Computed values

Q: What does LAK on r2SCAN geometries give for an In atom (bonded to 5 O; 3.76 Å from the defect) at an O vacancy holding one H (charge +1; as H on metal; the missing O was bonded to 2 In and 1 Ga; nearest metals Ga at 2.0 Å, In at 2.1 Å, In at 2.2 Å, In at 3.4 Å and In at 3.6 Å) in amorphous In-Ga oxide (In:Ga = 2:1) (remark: such values missed their lab check, which had only other elements; a learned potential made the glass; includes a lasting rearrangement of the glass)?
A: The indium-115 quadrupolar coupling C_Q is -163 MHz.

Q: What does r2SCAN meta-GGA give for a Ga atom (bonded to 5 O at 1.89 to 2.09 Å) in amorphous ternary oxide containing gallium and zinc in a mole ratio of 5 to 1 (undefected host, quenched structure no. 8) (remark: such values missed their lab check; a learned potential made the glass)?
A: The quadrupole interaction constant C_Q of the ⁷¹Ga nucleus is -7.2 MHz and the electric field gradient asymmetry parameter is 0.64.

Q: What does DD-RSH-CAM give for a P-on-Sb substitution (P_Sb) in BiSbTe3 (P2/m, monoclinic) (ordered alloy)?
A: The d_NN(P–Te) at q = 0 is 2.55 Å and the off-center displacement of P (charge state 0) is 0.26 Å.

Q: What does r2SCAN meta-GGA give for an O atom (bonded to 2 In and 2 Zn at 1.99 to 2.19 Å) in amorphous ternary oxide containing indium and zinc in a mole ratio of 1 to 2 (undefected host, quenched structure no. 3) (remark: such values missed their lab check; a learned potential made the glass)?
A: The C_Q(¹⁷O) is -2.84 MHz and the electric field gradient asymmetry parameter is 0.82.

Task: estimate the r2SCAN+rVV10//rev-vdW-DF2 result for RhCl(CO)(a) → RhCl(a) + CO(a) on oxygen-precovered rhodium (211) at 15.0 O nm⁻² (1.07 nm² surface supercell) (remark: the same calculation in rev-vdW-DF2 missed its lab check on clean surfaces' barriers; the search may have missed a lower arrangement of the layer; the slab's lower magnetic state isn't used; it binds differently on the clean surface).
Answer: coverage-induced shift of the transition-state energy from its clean-surface value, both relative to the gas phase 3.97 eV

Task: estimate the r2SCAN ΔSCF on r2SCAN+rVV10 geometries result for a surface Al atom (bonded to 3 N, and to Cl of the adsorbate; 0.1 Å below the adsorbate-free surface's top heavy atom) beside intact adsorbed Cl2 on bare AlN(10-10) (coverage 1.08 per nm²) (remark: its lab check passed, but had no case like this; its calibration, in a metal, may not carry over; at best metastable, as a reacted form is lower).
Answer: Al 2p3/2 core ionization energy (relative to the vacuum level of the surface with no adsorbate, calibrated using one experimental peak) 78.37 eV

Task: estimate the DD-PBE0 on HSE06 geometries result for the O-N pair (O_N–N_O) in Si2N2O (Cmc2_1, orthorhombic) (charge -1, spin 1/2, about C1 symmetry, nucleus: O with 2 Si at 1.61 to 1.63 Å, 1.61 Å from the atom with the most spin) (remark: this charge is never the stable one).
Answer: a_iso(¹⁷O) -37.0 MHz, anisotropic ¹⁷O hyperfine coupling constant b (A∥ = a + 2b) -14.7 MHz, oxygen-17 quadrupole coupling constant (QCC) -4.59 MHz and site spin magnetisation (Voronoi-cell integration) 0.086 electrons

Task: estimate the HSE06 hybrid DFT result for a Li-on-Al substitution (Li_Al) in α-Al2O3 (total magnetization (μB): 1 for q = +1, 0 for q = 0) (remark: such values missed their lab check).
Answer: ħΩ (charge +1, +1/0 configuration coordinate) 56 meV, E_rel (q = 0, from the q = +1 geometry) 1.58 eV, electron–phonon coupling strength (Huang–Rhys factor) in charge state 0, from the geometry of charge state +1 23, ħΩ (charge 0, +1/0 configuration coordinate) 62 meV and luminescence band width at 0 K for capture of an electron by the defect with charge +1 0.82 eV

Q: What does r2SCAN+rVV10 give for a free-standing ZrO2 slab (parent phase: polar orthorhombic Pca21, orientation: (011), cation layers: 8) (P ∥ c, 3 HCl(ads) per face, 38 Å² cell) (remark: not checked against measurements; includes the effect of the field from its faces' net charge; it may have no barrier to the lower form; only metastable)?
A: The slab energy in excess of the bulk crystal and free HCl at 0 K, divided by the total area of both surfaces is -0.103 J/m2, the E_rel w.r.t. monoclinic P21/c bulk and HCl(g) at 0 K is 4.5 meV per cation and the ΔE above the lowest-energy configuration found for the same film is 38 meV per cation.

Task: estimate the DD-r2SCAN result for the vacancy-Fe pair (V_Ga–Fe_Ga) in GaN (ground-state structure at each charge state q) (remark: the spin is unsure; not checked against measurements).
Answer: P_min (q = +1, E_F at VBM), lowest principal value of the elastic dipole tensor P_ij (P > 0 for expansion) 6.9 eV, intermediate principal value of the elastic dipole tensor (positive = expansive) for charge state +1, Fermi level at the VBM 9.4 eV and P_1 in the +1 charge state for E_F = E_v (elastic dipole principal values ordered P_1 ≥ P_2 ≥ P_3, positive for dilatation of the crystal) 10.4 eV

Task: estimate the transition-state theory on RPBE with r2SCAN+rVV10's prefactor result for one Co adatom on the Cu(110) surface biaxially compressed by 3% (remark: not checked against measurements).
Answer: per-path rate constant for hopping in the direction with the second-lowest barrier at 25 °C 1.8e-08 s⁻¹, per-path rate constant for hopping in the direction with the second-lowest barrier at 100 °C 0.00023 s⁻¹, per-path rate constant for hopping in the direction with the second-lowest barrier at 250 °C 11 s⁻¹ and per-path rate constant for hopping in the direction with the second-lowest barrier at 400 °C 4300 s⁻¹

Task: estimate the r2SCAN+rVV10 result for TaCl5 adsorbed on bare wurtzite ZnO(10-10) (coverage 0.75 per nm², intact) (remark: not checked against measurements; at best metastable, as a reacted form is lower in r2SCAN+rVV10; a bond of the surface opens).
Answer: adsorbate binding energy E_b (more negative = stronger binding) -3.95 eV